Computed values

HSE06+D3(BJ) predicts that neutral Va(Se) (next to 2 Hf and 1 Ti) in Hf3Se6Te2Ti in P2/m (24-atom supercell) has a density of states within about 0.4 eV of the Fermi level of 0.162 states/eV per atom.

LC-ωPBE predicts that Br(F) (next to 2 Cu) in CuF5Hg in P-1 (on 1 of 20 sublattice sites) has a net spin moment of the cell of 0.000 μB and a largest spin moment on one atom of 1.230 μB.